Calculated properties

the fcc Co(100)/WO3(001) interface was studied in r2SCAN+rVV10, where its shortest nearest-neighbor distance across the interface equals 2.01 Å and its interfacial dipole equals -1.37 eV.